Calculated properties

(1 1 0)-oriented YSr4Te5 surface (I4/m, No. 87), thickness t = 21.7 Å
functional: r2SCAN
work function φ: 2.01 eV